According to RPBE, the (112) face of AlCu3Ca2Ge4 [#115] (remark: on (112), next to Al, Ca, Cu and Ge, at a higher saddle than the lowest, with the bond at 1.25 Å) has an E_TS for N2 dissociation in RPBE of 2.411 eV.
According to RPBE, the (110) face of alpha-molybdenum disilicide (remark: on (110), next to Mo and Si, at a higher saddle than the lowest, with the bond at 1.94 Å) has an E_TS for N2 dissociation in RPBE of 1.08 eV.
According to RPBE, the (0001) face of Al7Ag2Ca3 [#166] (remark: on (0001), next to Al and Ca, at a higher saddle than the lowest, with the bond at 1.27 Å) has an E_TS for N2 dissociation in RPBE of 0.394 eV.
At the RPBE level, the (210) face of NiTaGe [#62] (remark: on (210), next to Ni and Ta, at a higher saddle than the lowest, with the bond at 1.88 Å) shows an E_TS for N2 dissociation in RPBE of 1.65 eV.
According to RPBE, the (010) face of Dy4Sb3Se [#65] (remark: on the Dy2SbSe side of (010), next to Dy and Sb, at a higher saddle than the lowest, with the bond at 1.40 Å) has an E_TS for N2 dissociation in RPBE of 2.694 eV.
According to RPBE, the (110) face of MoWSi4 [#123] (remark: on (110), next to W, at a higher saddle than the lowest, with the bond at 1.21 Å) has an E_TS for N2 dissociation in RPBE of 0.904 eV.
According to RPBE, the (105) face of Y5Sb4Se [#71] (remark: on (105), next to Sb and Y, at a higher saddle than the lowest, with the bond at 1.40 Å) has an E_TS for N2 dissociation in RPBE of 2.899 eV.